Relaxed structures from a DFT study of Si on Ti's site in a stack of monoclinic HfO2(010) between TiN(001) electrodes with 7.5 more O per nm²

They can include metastable forms and reference structures, such as a clean host or a free molecule. Learned potentials proposed many of the starting structures, and made any amorphous part.

A periodic cell (Hf56N60O128SiTi59), relaxed in r2SCAN:
304
Lattice="10.59 0 0 3.6134 10.0883 0 0.1705 -0.6816 30.7804" pbc="T T T"
Ti 1.629 4.246 0.025
Ti 12.817 8.484 0.032
Ti 3.942 5.968 0.057
Ti 3.359 1.721 0.162
N 10.159 4.814 0.21
N 6.017 5.461 0.234
N 8.356 7.235 0.152
N 10.77 8.886 0.247
N 9.635 0.38 0.331
N 1.278 2.168 0.323
N 7.669 3.08 0.319
N 3.651 3.855 0.297
N 12.495 6.373 0.26
N 4.323 7.984 0.329
N 6.645 9.71 0.349
N 5.368 1.436 0.351
Ti 10.095 4.725 2.136
Ti 8.392 7.226 2.088
N 7.465 0.915 2.248
Ti 7.767 3.017 2.232
Ti 6.047 5.53 2.234
Ti 9.53 0.496 2.29
Ti 5.416 1.335 2.338
Ti 1.246 2.178 2.305
N 1.578 4.277 2.28
N 8.088 5.141 2.286
N 3.976 5.948 2.297
Ti 12.484 6.378 2.317
Ti 4.311 8.043 2.341
N 12.822 8.468 2.314
Ti 10.724 8.898 2.266
Ti 6.674 9.694 2.332
N 0.995 0.059 2.36
N 3.333 1.752 2.355
N 9.813 2.614 2.39
N 5.708 3.454 2.382
Ti 3.68 3.855 2.361
N 10.417 6.802 2.366
N 6.364 7.606 2.361
N 8.709 9.298 2.352
N 9.52 0.501 4.441
N 5.409 1.334 4.449
Ti 12.17 4.303 4.44
Ti 12.792 8.457 4.436
N 10.768 8.887 4.435
Ti 0.991 0.057 4.486
Ti 7.474 0.932 4.454
Ti 3.34 1.753 4.476
N 1.286 2.183 4.474
Ti 9.827 2.657 4.459
N 7.778 3.037 4.473
Ti 5.725 3.456 4.479
N 3.653 3.86 4.492
N 10.128 4.708 4.452
Ti 8.089 5.125 4.477
N 6.044 5.528 4.459
Ti 3.976 5.954 4.459
N 12.491 6.38 4.473
Ti 10.432 6.765 4.456
N 8.403 7.207 4.488
Ti 6.392 7.606 4.469
N 4.293 8.054 4.463
Ti 8.732 9.281 4.479
N 6.666 9.718 4.481
Ti 5.427 1.345 6.527
N 6.345 7.611 6.517
N 12.819 8.492 6.508
N 1.002 0.081 6.595
Ti 9.508 0.5 6.551
N 7.49 0.932 6.607
N 3.348 1.734 6.597
N 9.836 2.631 6.59
Ti 7.812 3.042 6.647
N 5.72 3.434 6.586
N 12.166 4.306 6.551
N 8.099 5.127 6.564
N 10.427 6.78 6.642
Ti 4.287 8.049 6.584
Ti 10.787 8.869 6.586
N 8.742 9.291 6.636
Ti 6.695 9.664 6.587
Ti 1.268 2.255 6.686
Ti 3.619 3.875 6.661
N 3.974 5.963 6.683
Ti 12.491 6.377 6.651
Ti 6.035 5.539 6.765
Ti 8.371 7.187 6.815
Ti 10.144 4.721 6.867
N 5.423 1.388 8.51
N 9.565 0.477 8.561
N 5.986 5.35 8.649
N 4.129 8.131 8.617
N 10.853 8.875 8.557
N 1.358 2.203 8.657
N 7.798 3.046 8.682
N 3.628 3.755 8.686
N 12.549 6.534 8.687
N 6.777 9.638 8.661
Ti 0.869 0.057 8.752
N 10.06 4.736 8.807
N 8.148 7.206 8.763
Ti 3.392 1.593 8.891
Ti 5.654 3.358 8.925
Ti 4.01 6.229 8.893
Ti 7.594 0.989 8.995
Ti 9.077 9.564 8.98
Ti 12.75 8.518 9.256
Ti 10.622 6.6 9.411
Ti 9.768 2.632 9.474
Ti 7.943 5.071 9.608
Si 7.101 8.282 9.688
Ti 1.917 3.948 9.827
O 6.485 0.326 10.424
O 1.047 0.312 10.503
O 3.528 1.292 10.639
O 8.728 1.324 10.604
O 5.648 3.245 10.707
O 11.763 5.507 10.809
O 3.896 6.119 10.825
O 6.011 7.936 10.839
O 11.226 7.876 10.843
O 8.324 8.732 10.788
O 11.069 3.079 10.892
O 9.228 6.182 10.945
O 8.665 3.714 10.976
O 13.517 8.541 11.036
O 6.814 5.486 11.053
O 3.002 3.751 11.267
Hf 4.923 4.7 11.881
Hf 10.231 4.691 11.968
Hf 4.706 9.131 11.957
Hf 10.079 9.159 11.971
Hf 12.771 6.918 12.144
Hf 7.446 6.892 12.331
Hf 2.936 1.985 12.397
Hf 8.27 2.065 12.393
O 6.724 0.824 12.985
O 1.405 0.753 13.053
O 5.933 5.869 13.279
O 11.273 5.909 13.257
O 4.407 3.255 13.368
O 9.696 3.265 13.424
O 3.547 8.198 13.439
O 8.863 8.219 13.371
O 6.225 8.343 13.419
O 11.514 8.396 13.393
O 7.066 3.273 13.53
O 3.331 5.687 13.467
O 8.635 5.686 13.527
O 4.047 0.784 13.639
O 9.319 0.802 13.634
O 1.751 3.214 13.588
Hf 5.672 1.938 14.414
Hf 10.963 1.911 14.453
Hf 4.809 6.96 14.549
Hf 10.14 6.967 14.531
Hf 3.015 4.168 14.904
Hf 8.315 4.156 14.946
Hf 12.792 9.236 14.872
Hf 7.496 9.251 14.887
O 5.624 0.192 15.548
O 0.31 0.183 15.578
O 4.667 5.277 15.685
O 9.977 5.279 15.68
O 1.59 2.79 16.034
O 4.252 2.788 15.979
O 6.889 2.799 16
O 9.546 2.786 16.007
O 3.406 7.847 16.034
O 6.067 7.866 15.966
O 8.702 7.851 16.001
O 11.37 7.867 15.951
O 2.962 0.226 16.341
O 8.256 0.225 16.34
O 7.343 5.301 16.297
O 12.641 5.298 16.289
Hf 10.148 9.257 17.047
Hf 5.678 4.191 17.059
Hf 10.979 4.19 17.067
Hf 4.849 9.248 17.064
Hf 2.987 1.94 17.49
Hf 8.283 1.927 17.5
Hf 7.449 6.98 17.498
Hf 12.745 6.971 17.505
O 1.274 0.873 18.176
O 6.56 0.875 18.167
O 5.758 5.908 18.208
O 11.054 5.908 18.209
O 4.419 3.319 18.521
O 9.714 3.316 18.53
O 3.596 8.364 18.549
O 8.889 8.368 18.527
O 1.777 3.328 18.624
O 7.071 3.325 18.615
O 6.244 8.371 18.598
O 11.538 8.372 18.595
O 3.11 5.908 18.939
O 8.403 5.911 18.934
O 3.92 0.876 18.966
O 9.215 0.868 18.966
Hf 4.821 6.982 19.65
Hf 10.112 6.988 19.646
Hf 5.644 1.938 19.651
Hf 10.939 1.934 19.652
Hf 3.057 4.196 20.084
Hf 8.35 4.199 20.081
Hf 7.524 9.242 20.076
Hf 12.818 9.236 20.085
O 5.638 0.215 20.759
O 10.932 0.209 20.762
O 4.766 5.275 20.796
O 10.061 5.274 20.788
O 1.63 2.805 21.129
O 6.92 2.814 21.128
O 11.395 7.849 21.115
O 6.1 7.85 21.112
O 4.278 2.81 21.175
O 9.57 2.807 21.169
O 3.457 7.862 21.216
O 8.75 7.864 21.192
O 8.281 0.214 21.55
O 7.412 5.277 21.522
O 12.713 5.27 21.522
O 2.991 0.21 21.551
Hf 5.721 4.21 22.229
Hf 11.01 4.197 22.216
Hf 4.89 9.244 22.245
Hf 10.183 9.25 22.244
Hf 3.023 1.922 22.664
Hf 8.309 1.924 22.671
Hf 7.498 6.998 22.669
Hf 12.794 6.978 22.678
O 1.301 0.865 23.374
O 6.589 0.867 23.393
O 11.143 5.861 23.441
O 5.847 5.877 23.468
O 4.457 3.33 23.682
O 9.744 3.33 23.667
O 6.294 8.384 23.724
O 8.935 8.383 23.731
O 11.585 8.368 23.738
O 1.795 3.306 23.756
O 7.083 3.308 23.763
O 3.643 8.383 23.771
O 8.534 5.904 24.019
O 9.232 0.876 24.132
O 3.229 5.908 24.053
O 3.948 0.899 24.15
Hf 10.943 1.95 24.827
Hf 4.88 7.021 24.841
Hf 10.177 6.992 24.808
Hf 5.652 1.958 24.863
Hf 3.031 4.201 25.164
Hf 8.304 4.24 25.169
Hf 12.824 9.25 25.302
Hf 7.506 9.278 25.302
O 10.793 0.325 26.047
O 5.522 0.308 26.115
O 9.528 2.941 26.22
O 11.462 7.879 26.225
O 6.106 7.991 26.204
O 1.611 2.787 26.326
O 6.891 2.861 26.327
O 4.286 2.994 26.275
O 4.486 5.535 26.29
O 9.813 5.479 26.26
O 8.801 7.921 26.294
O 12.458 5.248 26.396
O 7.196 5.338 26.416
O 3.518 7.951 26.439
O 8.119 0.275 26.676
O 2.851 0.359 26.674
Hf 10.233 9.111 27.321
Hf 4.949 9.276 27.351
Hf 10.982 4.158 27.521
Hf 5.705 4.418 27.605
Hf 8.313 2.054 27.67
Hf 2.832 6.427 27.728
Hf 8.315 6.489 27.749
Hf 3.174 2.093 27.79
O 10.033 2.621 28.603
O 4.952 2.796 28.7
O 11.69 5.687 28.653
O 6.615 5.927 28.722
O 9.984 7.48 28.738
O 0.662 0.335 28.946
O 1.947 3.282 28.907
O 7.273 3.394 28.913
O 9.269 5.032 28.856
O 4.08 5.335 28.892
O 7.716 8.128 28.908
O 13.066 7.912 29.033
O 5.296 8.21 29.045
O 6.358 -0.164 29.113
O 3.365 0.746 29.201
O 8.576 0.765 29.218
Ti 10.256 1.428 30.054
Ti 10.617 6.139 30.144
Ti 6.469 7.102 30.247
Ti 8.934 8.607 30.224
Ti 5.819 2.812 30.44
Ti 8.248 4.32 30.426
Ti 4.86 9.319 30.552
Ti 7.538 0.279 30.689
